Relaxed structures from a DFT study of CH4 adsorbed on GaAs(110), with one OH on each top Ga and one H on each top As

They can include metastable forms and reference structures, such as a clean host or a free molecule. Learned potentials proposed many of the starting structures, and made any amorphous part.

A slab (As30CGa30H28O12), relaxed in r2SCAN+rVV10 with the first 42 atoms held:
101
Lattice="11.9803 0 0 0 11.2952 0 0 0 29" pbc="T T F"
H 0.693 4.458 5.005
H 4.683 4.457 5.003
H 8.671 4.458 5
H 0.688 10.106 5.002
H 4.677 10.106 5
H 8.676 10.107 5.001
O 3.862 4.509 5.504
O 7.853 4.507 5.505
O 11.853 4.505 5.507
O 3.858 10.156 5.505
O 7.857 10.155 5.505
O 11.848 10.156 5.504
H 2.028 2.266 5.864
H 6.022 2.264 5.863
H 10.014 2.266 5.864
H 2.027 7.912 5.863
H 6.022 7.912 5.863
H 10.016 7.911 5.863
Ga 0.007 5.607 6.942
Ga 4 5.609 6.94
Ga 7.993 5.608 6.941
Ga 0.006 11.257 6.94
Ga 3.999 11.257 6.94
Ga 7.994 11.256 6.94
As 2.003 1.36 7.065
As 5.997 1.359 7.064
As 9.991 1.36 7.066
As 2.004 7.007 7.065
As 5.997 7.007 7.065
As 9.991 7.006 7.065
Ga 1.995 2.848 9.015
Ga 5.989 2.847 9.014
Ga 9.982 2.848 9.015
As 0 4.254 8.992
As 3.993 4.253 8.988
As 7.986 4.253 8.988
Ga 1.995 8.495 9.015
Ga 5.989 8.495 9.014
Ga 9.983 8.493 9.014
As -0.001 9.901 8.988
As 3.993 9.901 8.988
As 7.987 9.9 8.988
Ga 3.994 0.002 10.993
Ga 11.977 0.005 10.989
As 1.997 1.415 10.994
As 5.991 1.417 10.991
As 9.981 1.417 10.992
Ga 0.002 5.647 10.998
Ga 3.99 5.649 10.994
Ga 7.987 5.652 10.99
As 1.996 7.066 10.994
As 5.988 7.063 10.993
As 9.985 7.062 10.994
Ga 7.987 11.294 10.995
Ga 1.997 2.832 12.983
Ga 9.982 2.846 12.972
Ga 5.989 2.86 12.96
As 0.004 4.246 13.002
As 3.987 4.254 13.001
As 7.989 4.257 12.992
Ga 1.998 8.505 12.967
Ga 5.987 8.492 12.974
Ga 9.983 8.488 12.976
As 3.997 9.906 12.999
As 7.987 9.896 13.002
As 11.975 9.901 12.988
As 2.008 1.339 14.937
As 6 1.381 14.906
As 9.993 1.357 14.921
As 2.006 7.029 14.916
As 5.997 7.002 14.924
As 9.998 6.992 14.927
Ga 0.029 5.609 15.044
Ga 3.989 5.617 15.046
Ga 7.993 5.602 15.044
Ga 0.006 11.235 15.04
Ga 7.983 11.27 15.04
Ga 4.022 11.255 15.054
H 2.027 2.258 16.128
H 6.034 2.282 16.111
H 9.998 2.269 16.117
H 2.013 7.936 16.115
H 6.019 7.909 16.124
H 10.029 7.9 16.128
O 11.851 10.017 16.382
O 3.809 4.526 16.486
O 7.853 4.489 16.472
O 11.954 4.509 16.489
O 3.992 10.165 16.5
O 7.79 10.203 16.497
H 8.629 10.021 16.933
H 4.854 10.129 16.93
H 4.626 4.441 16.989
H 0.814 4.509 16.961
H 8.655 4.468 17.004
H 0.421 10.239 17.14
H 11.927 2.313 17.835
H 11.296 0.738 18.37
H 1.06 1.086 18.493
C 0.058 1.511 18.563
H 11.891 1.91 19.564

A slab (As30CGa30H28O12), relaxed in r2SCAN+rVV10 with the first 42 atoms held:
101
Lattice="11.9803 0 0 0 11.2952 0 0 0 29" pbc="T T F"
H 0.693 4.458 5.005
H 4.683 4.457 5.003
H 8.671 4.458 5
H 0.688 10.106 5.002
H 4.677 10.106 5
H 8.676 10.107 5.001
O 3.862 4.509 5.504
O 7.853 4.507 5.505
O 11.853 4.505 5.507
O 3.858 10.156 5.505
O 7.857 10.155 5.505
O 11.848 10.156 5.504
H 2.028 2.266 5.864
H 6.022 2.264 5.863
H 10.014 2.266 5.864
H 2.027 7.912 5.863
H 6.022 7.912 5.863
H 10.016 7.911 5.863
Ga 0.007 5.607 6.942
Ga 4 5.609 6.94
Ga 7.993 5.608 6.941
Ga 0.006 11.257 6.94
Ga 3.999 11.257 6.94
Ga 7.994 11.256 6.94
As 2.003 1.36 7.065
As 5.997 1.359 7.064
As 9.991 1.36 7.066
As 2.004 7.007 7.065
As 5.997 7.007 7.065
As 9.991 7.006 7.065
Ga 1.995 2.848 9.015
Ga 5.989 2.847 9.014
Ga 9.982 2.848 9.015
As 0 4.254 8.992
As 3.993 4.253 8.988
As 7.986 4.253 8.988
Ga 1.995 8.495 9.015
Ga 5.989 8.495 9.014
Ga 9.983 8.493 9.014
As -0.001 9.901 8.988
As 3.993 9.901 8.988
As 7.987 9.9 8.988
Ga 3.994 0.003 10.992
Ga 7.987 -0.001 10.994
Ga 11.977 0.005 10.989
As 1.996 1.415 10.992
As 5.991 1.417 10.993
As 9.981 1.418 10.994
Ga 0 5.648 10.998
Ga 3.991 5.649 10.993
Ga 7.986 5.65 10.992
As 1.996 7.065 10.993
As 5.989 7.063 10.994
As 9.983 7.063 10.995
Ga 1.994 2.842 12.974
Ga 9.983 2.843 12.977
Ga 5.988 2.852 12.969
As 0 4.251 13.004
As 3.99 4.253 12.998
As 7.988 4.252 12.996
Ga 1.996 8.507 12.964
Ga 5.987 8.492 12.975
Ga 9.982 8.49 12.976
As 3.996 9.906 12.999
As 7.986 9.896 13
As 11.975 9.903 12.989
As 2.004 1.354 14.926
As 5.999 1.368 14.917
As 9.993 1.352 14.927
As 2.008 7.027 14.911
As 5.997 7.001 14.924
As 9.995 6.999 14.928
Ga 0.024 5.616 15.046
Ga 3.989 5.614 15.042
Ga 7.995 5.602 15.045
Ga 0.012 11.243 15.043
Ga 4.006 11.26 15.05
Ga 7.988 11.258 15.044
H 2.02 2.266 16.122
H 6.029 2.271 16.12
H 10.003 2.262 16.126
H 2.026 7.928 16.115
H 6.02 7.908 16.125
H 10.016 7.905 16.129
O 11.875 10.068 16.424
O 3.806 4.521 16.48
O 7.862 4.484 16.47
O 11.943 4.527 16.497
O 3.897 10.169 16.495
O 7.826 10.163 16.483
H 4.617 4.446 16.993
H 0.811 4.503 16.954
H 8.655 4.486 17.015
H 0.645 10.137 17.024
H 4.736 10.107 16.962
H 8.647 10.084 16.979
H 11.902 2.449 17.982
H 11.545 0.731 18.273
H 1.199 1.359 18.578
C 0.135 1.591 18.619
H 11.837 1.822 19.646

A slab (As30CGa30H28O12), relaxed in r2SCAN+rVV10 with the first 42 atoms held:
101
Lattice="11.9803 0 0 0 11.2952 0 0 0 29" pbc="T T F"
H 0.693 4.458 5.005
H 4.683 4.457 5.003
H 8.671 4.458 5
H 0.688 10.106 5.002
H 4.677 10.106 5
H 8.676 10.107 5.001
O 3.862 4.509 5.504
O 7.853 4.507 5.505
O 11.853 4.505 5.507
O 3.858 10.156 5.505
O 7.857 10.155 5.505
O 11.848 10.156 5.504
H 2.028 2.266 5.864
H 6.022 2.264 5.863
H 10.014 2.266 5.864
H 2.027 7.912 5.863
H 6.022 7.912 5.863
H 10.016 7.911 5.863
Ga 0.007 5.607 6.942
Ga 4 5.609 6.94
Ga 7.993 5.608 6.941
Ga 0.006 11.257 6.94
Ga 3.999 11.257 6.94
Ga 7.994 11.256 6.94
As 2.003 1.36 7.065
As 5.997 1.359 7.064
As 9.991 1.36 7.066
As 2.004 7.007 7.065
As 5.997 7.007 7.065
As 9.991 7.006 7.065
Ga 1.995 2.848 9.015
Ga 5.989 2.847 9.014
Ga 9.982 2.848 9.015
As 0 4.254 8.992
As 3.993 4.253 8.988
As 7.986 4.253 8.988
Ga 1.995 8.495 9.015
Ga 5.989 8.495 9.014
Ga 9.983 8.493 9.014
As -0.001 9.901 8.988
As 3.993 9.901 8.988
As 7.987 9.9 8.988
Ga 3.993 0.003 10.992
Ga 7.986 0.001 10.993
Ga 11.978 0.003 10.992
As 1.996 1.416 10.995
As 5.99 1.416 10.992
As 9.982 1.417 10.993
Ga -0.001 5.648 10.998
Ga 3.992 5.647 10.995
Ga 7.985 5.651 10.992
As 1.996 7.062 10.988
As 5.988 7.063 10.993
As 9.983 7.063 10.994
Ga 1.994 2.84 12.98
Ga 5.989 2.85 12.969
Ga 9.981 2.849 12.972
As 0.001 4.252 13.004
As 3.991 4.251 13.002
As 7.986 4.255 12.996
Ga 1.995 8.499 12.959
Ga 5.988 8.494 12.973
Ga 9.983 8.493 12.974
As 3.994 9.902 12.997
As 7.986 9.899 12.998
As 11.979 9.902 12.996
As 2.001 1.347 14.932
As 5.997 1.363 14.917
As 9.988 1.361 14.92
As 2.004 7.017 14.903
As 5.997 7.005 14.923
As 9.991 7.004 14.925
Ga 0.013 5.614 15.049
Ga 3.992 5.616 15.046
Ga 7.993 5.606 15.045
Ga 11.977 11.249 15.049
Ga 4.004 11.254 15.048
Ga 7.991 11.258 15.045
H 2.023 2.255 16.132
H 6.024 2.266 16.121
H 10.012 2.264 16.123
H 2.032 7.93 16.095
H 6.021 7.909 16.125
H 10.014 7.912 16.125
O 3.823 4.54 16.497
O 7.853 4.496 16.474
O 11.886 4.521 16.493
O 11.793 10.146 16.477
O 3.906 10.156 16.491
O 7.844 10.163 16.484
H 4.649 4.445 16.982
H 0.736 4.482 16.98
H 8.662 4.462 16.994
H 0.622 10.049 16.991
H 4.747 10.098 16.957
H 8.669 10.094 16.975
H 2.367 8.884 18.27
H 0.748 8.129 18.363
H 2.207 7.16 18.663
C 1.754 8.143 18.784
H 1.697 8.389 19.842

A slab (As30CGa30H28O12), relaxed in r2SCAN+rVV10 with the first 42 atoms held:
101
Lattice="11.9803 0 0 0 11.2952 0 0 0 29" pbc="T T F"
H 0.693 4.458 5.005
H 4.683 4.457 5.003
H 8.671 4.458 5
H 0.688 10.106 5.002
H 4.677 10.106 5
H 8.676 10.107 5.001
O 3.862 4.509 5.504
O 7.853 4.507 5.505
O 11.853 4.505 5.507
O 3.858 10.156 5.505
O 7.857 10.155 5.505
O 11.848 10.156 5.504
H 2.028 2.266 5.864
H 6.022 2.264 5.863
H 10.014 2.266 5.864
H 2.027 7.912 5.863
H 6.022 7.912 5.863
H 10.016 7.911 5.863
Ga 0.007 5.607 6.942
Ga 4 5.609 6.94
Ga 7.993 5.608 6.941
Ga 0.006 11.257 6.94
Ga 3.999 11.257 6.94
Ga 7.994 11.256 6.94
As 2.003 1.36 7.065
As 5.997 1.359 7.064
As 9.991 1.36 7.066
As 2.004 7.007 7.065
As 5.997 7.007 7.065
As 9.991 7.006 7.065
Ga 1.995 2.848 9.015
Ga 5.989 2.847 9.014
Ga 9.982 2.848 9.015
As 0 4.254 8.992
As 3.993 4.253 8.988
As 7.986 4.253 8.988
Ga 1.995 8.495 9.015
Ga 5.989 8.495 9.014
Ga 9.983 8.493 9.014
As -0.001 9.901 8.988
As 3.993 9.901 8.988
As 7.987 9.9 8.988
Ga 7.985 0.002 10.992
Ga 11.979 0 10.995
As 1.996 1.413 10.986
As 5.989 1.415 10.993
As 9.983 1.415 10.994
Ga 7.987 5.649 10.993
Ga 3.994 5.651 10.992
Ga 11.979 5.652 10.995
As 1.996 7.065 10.996
As 5.991 7.064 10.993
As 9.983 7.065 10.994
Ga 3.993 11.294 10.995
Ga 5.989 2.846 12.972
Ga 9.983 2.845 12.974
Ga 1.996 2.851 12.955
As 3.994 4.255 12.995
As 7.987 4.251 12.998
As 11.979 4.254 12.997
Ga 1.994 8.491 12.979
Ga 5.989 8.493 12.973
Ga 9.982 8.499 12.971
As 0.001 9.903 13.004
As 3.992 9.898 13.003
As 7.985 9.901 12.997
As 2.007 1.373 14.9
As 5.998 1.358 14.922
As 9.992 1.357 14.927
As 1.999 6.998 14.93
As 5.996 7.003 14.921
As 9.988 7.011 14.918
Ga 3.998 5.603 15.049
Ga 7.994 5.608 15.045
Ga 11.977 5.604 15.05
Ga 3.993 11.265 15.045
Ga 7.994 11.253 15.046
Ga 0.017 11.265 15.051
H 2.042 2.291 16.088
H 6.023 2.263 16.124
H 10.011 2.266 16.126
H 2.023 7.904 16.132
H 6.023 7.907 16.124
H 10.011 7.912 16.123
O 3.876 4.503 16.488
O 7.864 4.509 16.483
O 11.791 4.507 16.483
O 7.852 10.142 16.474
O 3.82 10.193 16.499
O 11.894 10.173 16.495
H 0.627 4.395 16.982
H 4.708 4.442 16.969
H 8.692 4.453 16.973
H 0.745 10.136 16.98
H 4.647 10.093 16.982
H 8.658 10.113 16.999
H 0.612 2.354 18.251
H 2.23 3.104 18.352
H 2.042 1.357 18.601
C 1.577 2.33 18.756
H 1.431 2.496 19.821
